First-principles data

We ran r2SCAN on tetragonal Mg4Na [I4/mmm] and found that its volume is 26.2 Å³ per atom.
When triclinic Y2Sr3Sb4 [P1] is calculated with r2SCAN+rVV10, the volume is 32.8 Å³ per atom.
We ran r2SCAN on hexagonal W2Ta2TiB4C3 [P-6m2] and found that its volume is 9.8 Å³ per atom.
We ran r2SCAN+rVV10 on triclinic SnSc2Se5 [P-1] and found that its volume is 25.8 Å³ per atom.